First-principles data

SiO2/4H-SiC(1-100) stack, added C atom (bonded to 1 O at 1.13 Å and 1 C at 1.34 Å with an angle of 174°; 1.1 Å into the amorphous SiO2 from the interface) at interstitial C (charge +1; spin moment 1 μB; 1.1 Å into the amorphous SiO2 from the interface) in a stack
functional: HSE06
remark: one small model of the interface; includes a wider rearrangement of the stack; atoms move off their sites
ground-state intrinsic atomic orbital charge q_IAO of C: 0.56 e